Simulation summary

According to LAK on r2SCAN geometries, an O atom (bonded to 2 In, 1 Ga and 1 Zn at 1.92 to 2.44 Å) in amorphous InGaZnO4 of low density (4.75 g/cm³) (defect-free, quenched sample 5) (remark: such values missed their lab check; a learned potential made the glass) has a ¹⁷O quadrupole coupling constant (C_Q) of -2.27 MHz.